First-principles data

Crystal, System, Method, Remark, Result
amorphous gallium zinc oxide (5:1 Ga:Zn) with one O replaced by F, "at an O site originally bonded to Ga at 1.83 Å, Ga at 1.86 Å, Ga at 1.93 Å, Fermi level at the conduction band minimum, against ½F2 and ½O2", HISS, a learned potential made the glass; not checked against measurements; one site in one model, "E_form, charge state +1 1.07 eV"
"MFM capacitor at V = 0 (film: Pca21 ZrO2 (001), both electrodes: W (110))", "6 cation planes thick, bcc W strained to fit the film, abrupt single-domain model, polarization counted from cubic fluorite", r²SCAN+rVV10, not checked against measurements; the film is so thin that its interfaces distort its middle, "through-thickness electric field in the film (positive along P, negative against it) 1.2 MV/cm"
AlH2Cl adsorbed on Al/Ir-terminated IrAl(110), -, r²SCAN+rVV10//rev-vdW-DF2, the same calculation in rev-vdW-DF2 missed its lab check on binding energies; a bond is so stretched that an adsorbate may be little more than its pieces, "adsorption Gibbs free energy ΔG_ads(T, p) at T = 200 °C and p = 10 Pa, harmonic approximation -2.96 eV; adsorption Gibbs free energy ΔG_ads(T, p) at T = 300 °C and p = 10 Pa, harmonic approximation -2.71 eV; adsorption Gibbs free energy ΔG_ads(T, p) at T = 400 °C and p = 10 Pa, harmonic approximation -2.47 eV"
gas-phase ion-pair formation e⁻ + GeMe3(OMe) → GeMe3⁺ + OCH3⁻ + e⁻, -, r²SCAN-D4//ωB97X-D3(BJ), not checked against measurements, thermodynamic energy threshold E_thr at 0 K 8.72 eV
a single Mo adatom on Cu(110), -, transition-state theory on RPBE with r²SCAN+rVV10's prefactor, "the same calculation in r2SCAN+rVV10 missed its lab check on barriers; the adatom is metastable, as it's lower once it enters or rearranges the surface; functionals disagree on its spin; the prefactor is assumed, and may be tenfold off; only a scale, as the barrier is under 3 kT", single-path rate of place exchange between adatom and surface atom at 400 °C 9.7e+10 s⁻¹
reaction TaCp(CO)4* + H* → Ta(CO)4* + CpH* on Si-terminated TaSi2(10-12), -, rev-vdW-DF2, "a lower path, on which other bonds change too, may exist; DFT didn't follow the whole path", d(Ta–C) at the transition state for the bond being cleaved 2.39 Å; C···H distance in the TS geometry (bond making) 2.48 Å; TS imaginary mode frequency with a frozen slab (absolute value) 52 cm⁻¹; net Bader charge on the adsorbate in the activated complex -2.58 e; E_ZPE(TS) − E_ZPE(IS) -0.04 eV
formation of cyclo[CH2CH2CHCHCH]* and H* from cyclo[CH2CH2CH2CHCH]* on the Si termination of MnP-type RhSi(011) (lattice constants b < a < c), -, r²SCAN+rVV10//rev-vdW-DF2, the same calculation in rev-vdW-DF2 missed its lab check, reaction barrier measured from the adsorbed reactant 0.71 eV; transition-state energy referenced to the vapour-phase reactant -0.51 eV
Cu adatom on the Al-terminated (11-1) surface of C2/m CuAl, "top atoms shifted to the lowest form found in the cut's own cell, cell with β = 125°", PBEsol + transition-state theory with r²SCAN vibrations, the same calculation in r2SCAN missed its lab check on pure metals' adatoms; its lowest form is Cu on Al's site plus Al adatom; a lower form of the defect may exist; this form of the face wouldn't be stable in equilibrium; the path runs obliquely to this direction, "log10[Dd (cm²/s)] across [1-10] at T = 300 °C -6.9; log10 of the surface diffusion coefficient for mass transport times layer thickness, δD_s in cm³/s, at 100 °C across [1-10] for the stoichiometric crystal -24.9; log10 of the surface diffusion coefficient for mass transport times layer thickness, δD_s in cm³/s, at 300 °C across [1-10] for the stoichiometric crystal -19.5; log10 of the surface diffusion coefficient for mass transport times layer thickness, δD_s in cm³/s, at 400 °C across [1-10] for the stoichiometric crystal -18.0"
aqueous cleavage of the Si-O bond of Si(OH)3-OAs(OH)2 (a cluster model of arsenic-doped oxide) by F⁻, "3 further explicit waters, etchant at 1 mol/L, associative path", B3LYP-D4/C-PCM, this method missed its lab check, free-energy increase ΔG at 25 °C between the two states identified by ωB97M-V as setting the barrier 50.1 kJ/mol
polar orthorhombic (Pca21) HfO2 with Nd on 18.8% of the cation sites and compensating vacancies on 4.69% of the O sites, "stress-free, one quasi-random Hf26Nd6O61 cell, single domain, axis 1 the long one and 3 along the polarization as counted from fluorite", hybrid DFT (HSE06), not checked against measurements; the polar phase is strongly distorted, piezoelectric tensor component e33 -0.73 C m⁻²; piezoelectric tensor component e31 -1.10 C m⁻²; piezoelectric tensor component e32 -0.64 C m⁻²; piezoelectric tensor component e15 0.06 C m⁻²; piezoelectric tensor component e24 0.33 C m⁻²
Si dangling bond (backed by two Ge and one Si) with added Cl near the interface of HfO2/SiO2 on Si0.75Ge0.25(001) strained to Si, "0.6 Å into the Si0.75Ge0.25 from interface 4, the lower (001) face of Si0.75Ge0.25 against SiO2", hybrid DFT (HSE06), "one site in one model; the site was built around H, so may be tight; a lower structure may be missing; not checked against measurements", "dissociation energy for release of a free Cl atom, defect charge q = 0 in both initial and final states 3.03 eV; Eb vs. free Cl atom (EF = EV of Si0.75Ge0.25, positive when bound) 3.03 eV; Cl binding energy relative to the gas-phase atom (positive when bound, EF midway between the VBM and CBM of Si0.75Ge0.25) 3.03 eV; energy gain on capture of a neutral Cl atom from vacuum (Fermi level at the Si0.75Ge0.25 conduction-band minimum, positive if exothermic) 2.61 eV"
amorphous indium gallium zinc oxide with an atomic ratio of In:Ga:Zn = 1:4:1, "Ga atom (neighbours O at 1.84, 1.85, 1.89 and 1.95 Å; nearest metal Zn at 3.09 Å; 2.03 Å from the defect) at an O vacancy (charge +1; the missing O was bonded to 3 Ga; nearest metals Ga at 1.8 Å, Ga at 2.0 Å, Ga at 2.2 Å, Ga at 3.1 Å and Zn at 3.1 Å)", DFT (r2SCAN), a learned potential made the glass; it may ionize in a larger cell; this form is never the stable one in HSE06, site-projected s spin magnetisation (PAW sphere) 0.008 electrons; spin-up minus spin-down p occupancy of the atom's PAW sphere 0.004 electrons; spin-up minus spin-down d occupation in the atom's PAW sphere 0.002 electrons